## BaZnAl3 (space group I4mm)
isotropic Eliashberg theory in r2SCAN results
T_c obtained from the isotropic Eliashberg equations with the r²SCAN functional: 0.3 K

## NaLuO2 (space group R-3m)
r²SCAN results
theoretical E_g (direct): 4.42 eV

## L10 PtZn (space group P4/mmm)
r²SCAN results
crystallographic density D_x: 15.29 g/cc
energy relative to competing phases: -79 meV/atom
cohesive energy per atom: 4.21 eV per atom
N(E_F): 0.21 per eV per atom

## Sr2SbI (space group R-3m)
HSE06 results
theoretical band-gap energy: 1.72 eV

## TiIn (space group P4/mmm)
isotropic Eliashberg theory in PBEsol results
T_c (isotropic Migdal–Eliashberg): 0.0 K

## trirutile Li2GeF6
r2SCAN+rVV10 results
static k value: 5.8

## Ca2SbCl (space group R-3m)
r2SCAN, of the electrons alone, at long wavelengths results
double refraction: 0.275
optical refractive index: 2.443

## Tl2HgGeTe4 (space group I-42m)
r2SCAN+rVV10 results
formation energy per atom: -0.24 eV per atom